{"formula": "Al substituting for Cu at the coincidence interface of Al-terminated θ-CuAl2(001) with O-terminated α-quartz SiO2(0001)", "case": "one antisite atom per 1.08 nm², matched at 3:5 surface cells, rotated by 15°, SiO2 strained by 3.5% and -0.4%", "xc": "RPBE", "remark": "not checked against measurements; an idealized interface, with no sites tried inside the SiO2; the partner has distorted", "impurity segregation energy at the most favourable site with respect to a substitutional lattice site in bulk CuAl2 (negative = exothermic) [eV]": -0.16}